Crystal  Space group  System  Theory  CQ(⁹¹Zr) [MHz]  Atomic spin population (Voronoi partitioning) [electrons]
baddeleyite (ZrO2)  -  substitutional C on the O site paired with substitutional Mg on the Zr site, charge 0, spin 1, on the O site with 3 Zr at a mean 2.09 Å, about C1 symmetry, nucleus: Zr with 6 O at 2.11 to 2.20 Å and 1 C at 2.36 Å, 2.36 Å from the atom with the most spin  PBEsol on HSE06 geometries  -42.4  0.105
ordered Hf0.5Zr0.5O2  Pc, No. 7  substitutional Sc on the Hf site paired with an O-site vacancy, polar orthorhombic phase, Hf and Zr in alternate (001) planes, charge 0, spin 1/2, on the O site with 2 Hf and 1 Zr at a mean 2.11 Å, about C1 symmetry, nucleus: Zr with 7 O at 2.04 to 2.28 Å, 3.54 Å from the atom with the most spin  PBEsol on HSE06 geometries  22.9  0.008